Simulation summary

## pyrochlore La2Hf2O7
HSE06, on the structure from r2SCAN, of the electrons alone, at long wavelengths results
birefringence in HSE06: 0.000
refractive index in HSE06: 2.013

## Sb3Te2S2 (C2/m, monoclinic)
r2SCAN+rVV10 results
volume: 29.6 Å³ per atom

## wurtzite AlN (P63mc, hexagonal)
DFT-r2SCAN results
density-of-states mass of the electrons: 0.31 mₑ
density-of-states mass of the holes: 1.77 mₑ
electrons' least distance to the next band, among the states near their edge: 2.56 eV
electron mass in the lightest direction: 0.31 mₑ
electron mass in the heaviest direction: 0.32 mₑ
distance from the electrons' edge to the other spin's: 0.00 eV

## AlGeSe (R-3m, rhombohedral)
r2SCAN+rVV10 results
exfoliation energy: 14.9 meV/Å²

## In3GaSb4 (P-43m)
r2SCAN+rVV10 results
formation energy: 0.01 eV per atom

## MgCd4Te5 (I-4m2)
HSEsol results
volume: 33.8 Å³ per atom

## LaMgSi2 (I41/amd)
r2SCAN+rVV10 results
plasma frequency along a: 3.44 eV
plasma frequency along b: 3.44 eV
plasma frequency along c: 2.08 eV
highest plasma frequency of any direction: 3.44 eV

## Ba3CaIr2O9 (P-3m1, trigonal)
DFT-r2SCAN results
volume: 14.0 Å³ per atom

## CuHg2AlTe4 (Pmn21, orthorhombic)
r2SCAN+rVV10 results
bulk modulus: 49 GPa

## BaPdIn6 (P4/mmm, tetragonal), (101) facet
DFT-r2SCAN results
surface energy: 0.69 J/m²

## double perovskite Sr2NdTaO6
DFT-r2SCAN results
density: 6.70 g/cm³
energy above competing phases: -7 meV/atom

## Cu(BF4)F (C2/c, monoclinic)
DFT-r2SCAN results
largest atomic moment: 0.76 μB
magnetisation: 0.00 T
lead of parallel spins over the best other order: -18 meV per magnetic atom

## PtPb2 (I4/mcm), (100) surface
DFT-r2SCAN results
work function: 3.67 eV

## ordered Zr0.8Ti0.2N (I4/m, tetragonal)
isotropic Eliashberg theory in r2SCAN results
superconducting temperature by isotropic Eliashberg theory: 15.3 K

## TlPd2Te3 (P-3m1, trigonal)
DFT-r2SCAN results
net magnetic moment: 0.00 μB per atom

## Ag2In2Te3Se (C2)
r2SCAN's bands fitted to HSE06's (with spin-orbit coupling) results
band gap of the bands used, in HSE06 with spin-orbit coupling: 0.79 eV